DFT results

[r²SCAN+rVV10] Sr4SnTeSe (I2_12_12_1): modulus of elasticity in shear = 18 GPa, Young's modulus = 45 GPa